Calculated properties

the aqueous cleavage of the Si-C bond of Si(OSiH3)3-CH3 (a cluster model of a low-k organosilicate) by F⁻ with NH4⁺, 3 further explicit waters, etchant at 1 mol/L, its parts already together, direct path with no adduct
functional: ωB97M-V/SMD//B3LYP-D4
remark: this method missed its lab check
ΔE_elec of the reactant complex vs. separated reactants: -34.4 kJ mol⁻¹
electronic energy of the transition state relative to the separated reactants (Si-F forms, Si-C breaks and H transfer): 142.5 kJ/mol
electronic energy ΔE of the product complex referenced to the free reactants: -133.4 kJ mol⁻¹